First-principles data

Q: What does PET-OMat-S (machine-learned potential) give for CoMn<sub>8</sub> (No. 139) (lattice parameters set to CoNi<sub>8</sub> values) (remark: without LO-TO splitting)?
A: The highest phonon wavenumber at q = 0 (without LO–TO splitting) is 264 cm^-1.

Task: estimate the r2SCAN+rVV10 result for ordered CdIn<sub>1.5</sub>Al<sub>0.5</sub>O<sub>4</sub> (No. 166).
Answer: mean atomic volume 12.9 Å³/atom

Q: What does Stillinger-Weber (force field) give for CdHgZn2S4 (P-42m) (+5.4% shear strain between [110] and [001])?
A: The lowest zone-centre optic mode frequency (negative when imaginary) is 99.23 cm^-1.

Task: estimate the WC result for TiIrCoAl (No. 216) (at 12 gigapascals).
Answer: mean Fermi velocity ⟨v<sub>F</sub>⟩ 3.283 10⁵ m/s and maximum spin magnetic moment on a single atom 0.866 μB